scandium gallium nitride ScGa₃N₄ (space group #8), (111̄) facet, terminated by ScGaN₂ over Ga₂N₂, from the bulk band edges by HSE06 -> E_vac − E_CBM 1.3 eV
Ag2GaAlSe4 (space group I-4), (102) surface, ending in Se over Ag2GaAlSe2, from the bulk band edges by r2SCAN+rVV10 -> E_vac − E_CBM 4.5 eV
Ag₅F₂S₄V (space group #38), (010) facet, terminated by Ag₂F over S, from the bulk band edges by HSE06 -> E_vac − E_CBM 5.1 eV
potassium magnesium oxide K₆MgO₄ (space group #186), (101̄0) facet, terminated by K over 2 K, from the bulk band edges by HSE06 (remark: The ionisation energy lies outside the usual range, so it may be wrong) -> E_vac − E_CBM -0.9 eV
CuMnO₈P₂ (space group #11), (011) facet, terminated by O over Cu and O, from the bulk band edges by HSE06 -> E_vac − E_CBM 7.7 eV
ZnInCrS4 (space group Imma), (110) surface, ending in half a plane of Zn over S, from the bulk band edges by r2SCAN -> E_vac − E_CBM 4.6 eV
magnesium cadmium oxide MgCd₃O₄ (space group #215), (110) facet, terminated by MgCdO₂ over O, from the bulk band edges by r2SCAN -> E_vac − E_CBM 5.0 eV
calcium manganese oxide Ca₄Mn₂O₇ (space group #64), (201) facet, terminated by CaO over 2 O, Ca, Mn and O, from the bulk band edges by HSE06 -> E_vac − E_CBM 0.6 eV
BaGa₂O₈Si₂ (space group #15), (111̄) facet, terminated by O over GaSi, 2 O and 4 O, from the bulk band edges by HSE06 -> E_vac − E_CBM 1.9 eV
6-MnP₄ (space group #2), (010) facet, terminated by half a plane of P over P, from the bulk band edges by HSE06 -> E_vac − E_CBM 4.3 eV
chalcopyrite AlCuTe₂, (101) facet, terminated by Te over Al, from the bulk band edges by r2SCAN+rVV10 -> E_vac − E_CBM 3.3 eV
Y2Bi2O7 (space group P21), (001) surface, ending in O over Bi, O and O, from the bulk band edges by HSE06 -> E_vac − E_CBM 3.6 eV